DFT results

Crystal & Symmetry & Case & Theory & Remark & Result \\
\hline
tetragonal RhAl$_8$(100) surface & I4/mmm & t$_{film}$ = 4.2 Å & HSE06 & doubtful: it includes the strain energy of another functional's geometry & E$_{surf}$ 1.15 J m-2 \\
monoclinic MgAlGaO$_4$ & Cm & - & rev-vdW-DF2 & doubtful: it includes the strain energy of another functional's geometry & excess enthalpy over a mechanical mixture of R3m MgAl$_2$O$_4$ and R3m MgGa$_2$O$_4$ -12.38 meV atom⁻¹ \\
rhombohedral CoPdSi$_4$(11$\bar{2}$0) surface & R$\bar{3}$m & t$_{film}$ = 5.8 Å & PBEsol & doubtful: the cell's symmetry or starting geometry may have kept it from a lower structure & E$_{surf}$ 1.58 J m-2 \\
Ti$_2$AlC MAX phase & P6$_3$/mmc & nitrogen-on-carbon substitution (NC), 1 out of 8 & PBEsol & - & electronic DOS in a window of about ±0.4 eV centered on the Fermi energy 0.388 states/eV per atom \\